{"compound": "SrPdWO6", "space_group": "P312", "system": "(0001) surface, ending in half a plane of Sr over 3 O", "method": "DFT (r2SCAN)", "mean of the two principal surface stresses (tension positive) [N/m]": -1.0}
{"compound": "SrSi7N10", "space_group": "Pc", "system": "La on Sr's site", "method": "r²SCAN with HSE06 band edges", "remark": "further charges may be stable", "number of unpaired electrons (q = +1)": 0.00, "number of unpaired electrons (q = 0)": 1}
{"compound": "Sr2ZnSi2O7", "space_group": "P-421m", "system": "F on O's site, site 4e at 0.36 0.86 0.74, in the growth that favours it most", "method": "r²SCAN with HSE06 band edges", "defect formation energy at the valence band maximum (q = +1) [eV]": -2.34, "defect formation energy at the valence band maximum (q = 0) [eV]": 2.98, "defect formation energy at the valence band maximum (q = -1) [eV]": 7.43}
{"compound": "zircon-type ZrSiO4", "space_group": "I4_1/amd, no. 141", "system": "Ti_i migration, doubly positive, unpaired electrons: 2", "method": "hybrid DFT (HSE06)", "migration energy barrier along the [0 0 1] direction [eV]": 0.32}
{"compound": "CrB-type calcium monosilicide(110) surface", "system": "top layer Ca, then Si", "method": "DFT (r2SCAN)", "perpendicular relaxation of the outermost calcium atoms away from the slab's central plane [Å]": -0.10}
{"compound": "orthorhombic Si2Te", "space_group": "Cmcm, no. 63", "method": "r²SCAN+rVV10", "atomic volume [Å³ per atom]": 25.9}
{"compound": "orthorhombic barium zinc fluoride", "space_group": "Cmc2_1, no. 36", "system": "Va_Zn", "method": "r²SCAN with HSE06 band edges", "remark": "further charges may be stable", "number of unpaired electrons (q = -1)": 1, "number of unpaired electrons (q = -2)": 0.00}
{"compound": "beta-chromium(III) phosphate(010) surface", "system": "top layer a half-occupied layer of Cr, then 2 O, from the bulk band edges", "method": "r²SCAN+U", "electron affinity [eV]": 6.08}
{"compound": "orthorhombic La3In5(111) surface", "space_group": "Cmcm, no. 63", "system": "top layer La, then La and 2 In", "method": "DFT (r2SCAN)", "work function Φ [eV]": 3.01}
{"compound": "C17H9Cl2NO3Pb", "space_group": "P-1", "system": "(10-1) surface, ending in HCl (out of C2OH2Cl) over H (out of CH2), CH (out of CH2), C2OH (out of C2OH2Cl) and C", "method": "r²SCAN+rVV10", "mean of the two principal surface stresses (tension positive) [N/m]": 0.1}
{"compound": "monoclinic hafnia", "system": "In_Hf–Ba_Hf complex", "method": "hybrid DFT (HSE06)", "remark": "the host may rearrange around Ba_Hf–In_Hf(0); the host may rearrange around Ba_Hf(+1); a lower state of Ba_Hf(+1) may be missing", "pairing energy (energy released on pairing) for Ba_Hf⁺ + In_Hf⁻ ⇌ (Ba_Hf-In_Hf)⁰ [eV]": 1.02}
{"compound": "orthorhombic SrCa(CO3)2", "space_group": "Pmc2_1, no. 26", "system": "La_Ca, at the defect's most favorable μ limit", "method": "r²SCAN with HSE06 band edges", "remark": "further charges may be stable", "defect formation energy at the valence band maximum (q = +1) [eV]": -2.72, "defect formation energy at the valence band maximum (q = 0) [eV]": 2.35, "defect formation energy at the valence band maximum (q = -1) [eV]": 7.39}
{"compound": "rhombohedral GaAlF6", "space_group": "R-3, no. 148", "system": "Va_F", "method": "r²SCAN with HSE06 band edges", "zero-phonon line for hole capture in charge state 0 [eV]": 6.52, "structural relaxation energy after a defect of charge 0 captures a hole [eV]": 2.40, "average phonon energy for hole capture in charge state 0 [meV]": 51, "Huang–Rhys factor (lower bound) for hole capture in the 0 charge state": 46.6, "classical nonradiative hole-trapping barrier (defect charge 0 before capture) [eV]": 1.77, "Eem (radiative h⁺ capture, initial charge 0) [eV]": 4.12}
{"compound": "wurtzite ZnO", "space_group": "P63mc", "system": "Al on Zn's site next to Sn on Zn's site", "method": "hybrid DFT (HSE06)", "magnetic moment (q = +3) [Bohr magnetons]": 0, "magnetic moment (q = +1) [Bohr magnetons]": 0}
{"compound": "trigonal Cu2GaAlO4(11-20) surface", "space_group": "P-3m1, no. 164", "system": "top layer Cu2GaAlO4, then Cu2GaAlO4, from the bulk band edges", "method": "hybrid DFT (HSE06)", "ionisation energy [eV]": 5.47}
{"compound": "cubic stannous tungstate(100) surface", "system": "top layer O, then O, from the bulk band edges", "method": "hybrid DFT (HSE06)", "electron affinity [eV]": 3.12}